First-principles data

Si(110) covered with adsorbed hydrogen, reaction GeH3SiH3(g) + H* → SiH3* + GeH4(g) (exchange with a surface group; the molecule's Si atom gives one of its own H atoms to the leaving group, and takes the surface's) at a surface Si atom, slab area 1.25 nm² per cell
functional: r2SCAN+rVV10
change in the cell's outward dipole (at the transition state, from the surface before the step): 0.21 e Å
Hirshfeld charge of the reacting Ge atom (at the transition state): 0.30 e
change in the cell's outward dipole (after the step, with any gaseous product gone, from the surface before the step): -0.01 e Å